DFT results

Crystal & Symmetry & Method & Result \\
\hline
Ta4Nb4W & I4/mmm, tetragonal & r2SCAN meta-GGA & bulk modulus B0 201 GPa \\
LiPO3 & P21/c, monoclinic & r2SCAN meta-GGA & m*_DOS (electrons) 0.60 m_e; effective density of states at the conduction band edge at 300 K 1.2e+19 per cm³; energy separation to the next conduction band 0.32 eV; effective mass of holes 6.9 m_e; hole DOS mass mdh 8.2 m_e; VB effective density of states at 300 K 5.9e+20 per cm³ \\
C9H6N2O2S & P-1, triclinic & r2SCAN+rVV10 & EFG Vzz (S) -18.9 ×10²¹ V/m²; EFG asymmetry parameter η at the S site 0.95; magnitude of CQ(S) 31.7 MHz; highest S NQR frequency 18.1 MHz \\
Ca2MnO3 & P-3m1, trigonal & r2SCAN+U & ΔEf -2.83 eV/atom \\
TaCo & P63/mmc & r2SCAN meta-GGA & net spin moment 0.26 Bohr magnetons per atom \\
C8H6ClN3O & P-1, triclinic & r2SCAN+rVV10 & N 2p PDOS per atom integrated over occupied states 3.3; occupied N 2p band centre relative to the VBM -5.55 eV; Cl 3p PDOS per atom integrated over occupied states 5.1; occupied Cl 3p band centre relative to the VBM -3.56 eV \\
La2Rh3Zn & R-3m, rhombohedral & r2SCAN meta-GGA & elastic stiffness constant C11 170 GPa; elastic stiffness constant C12 66.5 GPa; elastic stiffness constant C13 94.6 GPa; elastic stiffness constant C33 219 GPa; elastic stiffness constant C44 22.8 GPa; elastic stiffness constant C14 9.7 GPa \\
Cr4(P4O13)(PO4)(P2O7) & P-1, triclinic & r2SCAN+U & Bader volume averaged over Cr sites 7.5 Å3; Bader volume averaged over P sites 2.8 Å3; Bader volume averaged over O sites 14.8 Å3 \\
K3NaTl2I6 & C2/m & r2SCAN+rVV10 & computed Eg (direct) 3.70 eV; computed band gap with SOC 3.33 eV \\
CeBiOSe2 & P4/nmm, tetragonal & r2SCAN meta-GGA & computed band gap with SOC 0.00 eV \\
Gd6RuCl10 & P-1 & r2SCAN+rVV10 & electron band mass 16.00 m_e \\
Ga3O3N & Pm, monoclinic & r2SCAN meta-GGA & Ga 4s PDOS per atom integrated over occupied states 0.6; occupied Ga 4s band centre relative to the VBM -7.04 eV; Ga 4p PDOS per atom integrated over occupied states 0.8; occupied Ga 4p band centre relative to the VBM -4.29 eV; O 2p PDOS per atom integrated over occupied states 4.9; occupied O 2p band centre relative to the VBM -4.05 eV \\
HoCuSi & P63/mmc, hexagonal & r2SCAN meta-GGA & bare Drude plasma energy 2.98 eV; unscreened plasma energy (minimum over polarisation directions) 2.18 eV; first (lowest) plasmon energy 15.41 eV; negative of the ratio of the real to the imaginary part of the permittivity at 633 nm 0.57; solar absorptance of an opaque sample 45 %; luminous transmittance T_lum for a 10 nm thin film 41 % \\
AuSBr & P21/c, monoclinic & r2SCAN+rVV10 & mean atoms-in-molecules (AIM) charge on Au 0.46 e; mean atoms-in-molecules (AIM) charge on S -0.16 e; mean atoms-in-molecules (AIM) charge on Br -0.30 e \\
Ag2TeS & Cm & r2SCAN with spin–orbit coupling & valence-band spin splitting 280 meV; SOC-induced conduction-band spin splitting 26 meV; k-linear conduction-band spin-splitting coefficient 1.1 eV Å \\
Zr2AsTe2 & R-3m & r2SCAN+rVV10 & ρλ product along the least favorable axis 91.1 ×10⁻¹⁶ Ω m² \\